{"compound": "tetragonal Rb2NaZrOF5", "space_group": "I4mm", "system": "(100) slab, d_slab = 12.3 Å", "method": "SevenNet-l3i5+D3(BJ) (machine-learned potential)", "surface energy σ [J m-2]": 0.47}
{"compound": "monoclinic HfTa2TiO8", "space_group": "Cm", "system": "neutral V_O defect (site 7 of 8), periodic cell with 36 atoms", "method": "PBEsol+DMFT", "largest lasting magnetic moment of any d shell in the paramagnetic regime [μ_B]": 0.438, "largest instantaneous d-shell magnetic moment [μ_B]": 1.324}
{"compound": "monoclinic K2MgZrS4", "space_group": "P2/m", "method": "PBEsol0", "calculated bandgap energy [eV]": 2.77}
{"compound": "orthorhombic GaAl6N7", "space_group": "Imm2", "system": "C_N defect (site 1 of 4), 14.3% C-doped", "method": "revTPSS", "remark": "doubtful", "total magnetic moment per cell [μ_B]": 0.250, "maximum site-projected spin moment [μ_B]": 0.072}
{"compound": "monoclinic Cd2Zn8Se3S5Te2", "space_group": "C2", "method": "Stillinger-Weber (force field)", "bulk modulus B [GPa]": 78}
{"compound": "monoclinic CaCu3Si2Ge2O12", "space_group": "C2/m", "method": "PBEsol+U", "magnetic moment [μB per atom]": 0.05}
{"compound": "monoclinic Ti6CoRu7Al2", "space_group": "C2", "method": "r2SCAN meta-GGA", "mean bond length at the Ru site for 8-fold coordination [Å]": 2.627, "mean bond length at the Co site for 8-fold coordination [Å]": 2.621}
{"compound": "Pd2Au6Al", "system": "(100)-cut slab, about 14 Å thick, orientation given in the ordered crystal's axes, with copper in place of the outermost gold", "method": "HISS+SOC", "workfunction [eV]": 4.78}
{"compound": "tetragonal Sc2IrCu", "space_group": "P4/mmm", "system": "neutral Sc_Ir defect, 32-site supercell, all Δμ = 0 relative to the elemental phases", "method": "r2SCAN meta-GGA", "E_f [eV]": 3.30}
{"compound": "triclinic Sr8SiGe3O16", "space_group": "P1", "method": "DFT (PBEsol)", "calculated bandgap energy [eV]": 3.90}
{"compound": "monoclinic WMo3STe7", "space_group": "Cm", "method": "GAM", "calculated largest eigenvalue gap in the neighborhood of the Fermi level [eV]": 0.723, "calculated ε(lowest unoccupied) − ε(highest occupied) [eV]": 0.723}
{"compound": "hexagonal CoPt2", "space_group": "P-62m", "system": "(10-10) slab, d_slab = 18.9 Å", "method": "DFT (PBEsol)", "mean nearest-neighbour (NN) spacing [Å]": 2.576, "separation of the film's two opposite outermost atomic planes [Å]": 17.09, "minimum distance between any two atoms [Å]": 2.516}
{"compound": "orthorhombic Y2Cu2Ga", "space_group": "Immm", "system": "(100) slab, d_slab = 8.2 Å", "method": "r²SCAN+SOC", "remark": "doubtful: it includes the strain energy of another functional's geometry", "surface energy σ [J m-2]": 1.34}
{"compound": "orthorhombic Ta5Si3", "space_group": "Fmmm", "system": "Cd_Si defect (10-fold site), site fraction 1/12", "method": "HSE03", "DOS within ~0.4 eV of EF [states/eV per atom]": 0.270}
{"compound": "Sr3Co2O4Cl2", "space_group": "I4/mmm", "method": "HSE06 hybrid DFT", "maximum site-projected spin moment [μ_B]": 2.468}
{"compound": "rhombohedral PbReF6", "space_group": "R-3", "system": "neutral Re_i defect, periodic cell with 32 atoms", "method": "r2SCAN meta-GGA", "remark": "doubtful", "total magnetic moment per cell [μ_B]": 9, "maximum site-projected spin moment [μ_B]": 1.758}
{"compound": "tetragonal HfPt2Pb", "space_group": "P4/mmm", "method": "HSE06 hybrid DFT", "calculated bandgap energy [eV]": 0.00}
{"compound": "monoclinic Ba3LaO4", "space_group": "C2/m", "system": "(010) slab, d_slab = 5.7 Å", "method": "DFT (PBEsol)", "DOS within ~0.2 eV of EF [states/eV per atom]": 0.288}
{"compound": "tetragonal MgVRu2", "space_group": "P4/mmm", "method": "DFT (PBEsol)", "DOS within ~0.2 eV of EF [states/eV per atom]": 0.689, "Fermi-surface average of vF [10⁵ m/s]": 3.780, "isotropic shear modulus μ (Hill approximation) [GPa]": 84.85, "VRH Young's modulus [GPa]": 219.8, "second-order elastic constant C11 [GPa]": 339.0, "second-order elastic constant C12 [GPa]": 136.7}
{"compound": "monoclinic ordered Sn0.4Si0.6", "space_group": "Cm", "system": "neutral V_Si defect (site 2 of 6), periodic cell with 30 atoms", "method": "r2SCAN meta-GGA", "maximum change in position of a host atom [Å]": 2.099}
{"compound": "β-MgMoO4", "space_group": "C2/m", "system": "Au_Mo defect (site 1 of 2), site fraction 1/4", "method": "DFT (PBEsol)", "total magnetic moment per cell [μ_B]": 3, "maximum site-projected spin moment [μ_B]": 0.667}
{"compound": "K2SrZn2Se4", "space_group": "C2/m", "method": "DFT (PBEsol)", "calculated bandgap energy [eV]": 1.52}
{"compound": "triclinic KBr3", "space_group": "P-1", "system": "(010) slab, d_slab = 12.3 Å", "method": "mTASK", "ionisation energy [eV]": 6.19}
{"compound": "hexagonal TaCrGaC", "space_group": "P-6m2", "method": "DFT (PBEsol)", "DOS within ~0.4 eV of EF [states/eV per atom]": 0.660, "maximum site-projected spin moment [μ_B]": 0.000}
{"compound": "Cr3Si4", "space_group": "I4/mmm", "system": "(110) surface, 6.4 Å film", "method": "HSE06 hybrid DFT", "DOS within ~0.2 eV of EF [states/eV per atom]": 0.256}
{"compound": "SrAu6Ga4", "space_group": "P-6m2", "method": "r²SCAN+SOC", "DOS within ~0.4 eV of EF [states/eV per atom]": 0.320}
{"compound": "orthorhombic ScGa2AlN4", "space_group": "Cmmm", "system": "neutral V_Al defect, 32-site supercell, all Δμ = 0 relative to the elemental phases", "method": "r2SCAN meta-GGA", "E_f [eV]": 8.87}
{"compound": "monoclinic Ba4SiCl4", "space_group": "C2/m", "system": "(010) slab, d_slab = 9.3 Å", "method": "r2SCAN meta-GGA", "calculated lowest direct bandgap [eV]": 0.694}
{"compound": "orthorhombic MnPd4Cu3Ni", "space_group": "Fmm2", "method": "HSE06 hybrid DFT", "calculated bandgap energy [eV]": 0.00}
{"compound": "ZrCl2I2", "space_group": "C2/c", "method": "HSE06+D3", "mean nearest-neighbour distance of Cl [Å]": 2.322}
{"compound": "tetragonal Co3Zn", "space_group": "P4/mmm", "system": "(110) slab, d_slab = 5.3 Å", "method": "r2SCAN meta-GGA", "DOS within ~0.2 eV of EF [states/eV per atom]": 0.697, "maximum site-projected spin moment [μ_B]": 2.002}
{"compound": "trigonal RhPCl2", "space_group": "P3m1", "system": "ultrathin sheet, 1-layer", "method": "optB86b-vdW", "remark": "doubtful", "ionisation energy [eV]": 7.07}